Calculated properties

formula	symmetry	case	functional	remark	result
Nb diffusion along the (11-22)[1-100] symmetric tilt grain boundary in hcp Ru	-	-	RPBE	the same calculation in r2SCAN missed its lab check	activation energy including any defect formation (along [1-100]) 3.93 eV; activation energy including any defect formation (along [11-2-3]) 3.42 eV; activation energy in the easiest direction minus the bulk's -1.30 eV; activation energy in the easiest direction minus the bulk's, plus the segregation energy -1.62 eV
pristine Mo(110)	-	band of the antisymmetric C-H stretch of CH3 bonded to O (2 modes per cell) at the reacting site before the step OMe* + H* → MeOH (earlier: MeOH dissociates at a bond to H), supercell cross-section 1.1 nm²	PBEsol	such values missed their lab check in r2SCAN+rVV10	harmonic wavenumber (intensity-weighted mean) 3027 cm-1
AlV2C	P63/mmc, no. 194	Cr_{Al} center	PBEsol on r2SCAN geometries	not checked against measurements	solution energy (against bulk Cr and bulk Al) 1.62 eV
gas-phase reaction Al(CH3)2Cl + CH3CH2OH → Al(CH3CH2O)(CH3)Cl + CH4	-	-	transition-state theory with Eckart tunneling on PW6B95-D3(BJ)//ωB97X-D3(BJ)	the same calculation in ωB97M-V missed its lab check on rates; overstated, as the saddle lies below the reactants	log10 of the rate constant in cm³ molecule⁻¹ s⁻¹ (100 °C, high-pressure limit) -12.2; log10 of the rate constant in cm³ molecule⁻¹ s⁻¹ (200 °C, high-pressure limit) -12.8; log10 of the rate constant in cm³ molecule⁻¹ s⁻¹ (300 °C, high-pressure limit) -13.2; log10 of the rate constant in cm³ molecule⁻¹ s⁻¹ (400 °C, high-pressure limit) -13.4
monoclinic (P21/c) Hf0.5Zr0.5O2 with Tm on 6.25% of the cation sites and compensating vacancies on 1.56% of the O sites	-	stress-free, one quasi-random Hf15Zr15Tm2O63 cell	r2SCAN+rVV10	-	mean Bader charge of Tm 2.21 e; mean Bader charge of Hf 2.72 e; mean Bader charge of Zr 2.68 e; mean Bader charge of O -1.36 e
reaction of the F⁻ anion with InF2(H2O)–OIn(OH)2(H2O) (model compound for In2O3) that cleaves the In–O linkage in water	-	3 extra explicit H2O, [etchant] = 1 M, incoming ligand coordinates to the metal first	PBE0-D3(BJ)/SMD//B3LYP-D4	this method missed its lab check; includes the metal's uptake of water; the metal may hold too few waters; forms with a further bridge, which can be much lower, were left out	Gibbs energy of the reactant complex relative to the separated reactants (25 °C) -47.5 kJ/mol; Gibbs energy of the product complex relative to the separated reactants (25 °C) -27.3 kJ/mol
OH adsorbed on bare 4H-SiC(11-20)	-	coverage 0.93 per nm², intact	r2SCAN+rVV10	this method missed its lab check	adsorption energy (negative if bound) -4.43 eV
Mg on Al's site in a stack of amorphous Al2O3 between TiN(001) electrodes with 5.2 more O per nm²	-	2.4 Å from the outermost electrode layer at interface 1, site with 1 N + 5 O nearest neighbours, areal density 8.6×10¹³ cm⁻²	r2SCAN	one site in one model	number of Bader electrons that the electrode gains from the defect -0.38; length of the Mg atom's shortest bond, to O 1.990 Å; Bader charge of the Mg atom 1.76 e
rutile SnO2(110), hydroxylated with 4.7 terminal OH/nm² and 4.7 bridging OH/nm²	-	reaction O-H* + O-SnCl3* → (O)2SnCl2* + HCl (later ligand exchange; following O-H* + SnCl4 → O-SnCl3* + HCl; the grafted Sn is bonded to one O and one OH of the surface), periodic surface cell, 1.29 nm²	HSE06-D3(BJ)//r2SCAN+rVV10	r2SCAN+rVV10 missed its lab check on barriers; sensitive to the slab's thickness	activation barrier 1.06 eV; reverse barrier (from the adsorbed products) 0.25 eV; overall barrier (largest rise from any state to a later one, desorption included) 1.32 eV
Si–Si bond scission by OH⁻ in water for the silicon model cluster SiF3–SiH2SiH3	-	plus 3 explicit H2O, etchant conc. 1 M, proceeding associatively	ωB97M-V/SMD//B3LYP-D4	this method missed its lab check	Gibbs energy of the product complex relative to the separated reactants (25 °C) -177.4 kJ/mol
La2Si2O7 with an amorphous structure	-	one Kr atom, at one supercell's bottleneck, with a closest Kr–O contact of 2.78 Å and its centre 1.98 Å from the nearest atom of the empty host	PBE0-D3(BJ) on r2SCAN+rVV10 geometries	not checked against measurements; a learned potential made the glass; bonds of the glass change; the gas only turns or shifts at the saddle; a lower path may be missing; counted from a lower form of the glass	barrier to diffusion (highest point of the easiest path through the glass, relative to the lowest site) 2.81 eV
amorphous In-Ga-Zn-O (In:Ga:Zn = 3:1:2)	-	O atom (bonded to 3 In and 1 Zn; to 4 In without the defect; 3.74 Å from the defect) at interstitial H (charge -1; as H on metal; nearest metals Zn at 1.6 Å, Zn at 1.8 Å, Zn at 3.0 Å, Zn at 3.6 Å and Ga at 3.7 Å)	HSE06 on r2SCAN geometries	such values missed their lab check; a learned potential made the glass; usually not the lowest form at this charge; includes a lasting rearrangement of the glass	quadrupole coupling C_Q of ¹⁷O 2.52 MHz
surface step Si2H6* + I* → SiH3SiH2* + HI* on the Si-terminated NbSi2(10-12) surface carrying 5.2 preadsorbed I per nm²	-	cell cross-section 1.53 nm^2	r2SCAN+rVV10//rev-vdW-DF2	the same calculation in rev-vdW-DF2 missed its lab check on clean surfaces' barriers; the layer rearranges into a higher form than its reference, and a lower one may exist; the barrier may be too high, as the path starts above the reactants' lowest state	reverse activation barrier from the separately adsorbed products 2.98 eV
wurtzite GaN	P63mc	P on N's site next to interstitial Ga, net spin 0 μB at charge +3 and 1 μB at charge +2, in a metastable form at charge +3	HISS	one charge is never the lowest (negative U); such values missed their lab check	relaxation energy (charge +3, from the geometry of charge +2) 0.98 eV; Huang Rhys factor (charge +3, from the geometry of charge +2) 40; effective phonon energy (charge +3, along the +3/+2 configuration coordinate) 22 meV; relaxation energy (charge +2, from the geometry of charge +3) 0.81 eV; Huang Rhys factor (charge +2, from the geometry of charge +3) 37; effective phonon energy (charge +2, along the +3/+2 configuration coordinate) 19 meV
monoclinic ZrO2	-	Y_{Zr}-N_{O} complex, charge -1, spin 1/2, on the O site with 4 Zr at a mean 2.21 Å, about C1 symmetry, nucleus: N with 3 Zr at 2.17 to 2.25 Å and 1 Y at 2.46 Å, part of the defect and with the most spin	DD-PBE0 on HSE06 geometries	this charge is never the stable one	isotropic ¹⁴N hyperfine coupling a 15.3 MHz; axial ¹⁴N hyperfine coupling b (A∥ = a + 2b) 35.9 MHz; quadrupole coupling eQVzz/h of ¹⁴N 6.04 MHz; net spin on the atom (in its Voronoi cell) 0.812 electrons
AlN	-	Ca_{Al}-Ca_{Al} complex, charge +1, spin 3/2, about C1 symmetry, nucleus: Ca with 5 N at 2.16 to 2.73 Å, part of the defect, 2.28 Å from the atom with the most spin	PBEsol on HSE06 geometries	the ground state is unsure; the isotropic part lacks core polarization	isotropic ⁴³Ca hyperfine coupling a 1.90 MHz; axial ⁴³Ca hyperfine coupling b (A∥ = a + 2b) -2.82 MHz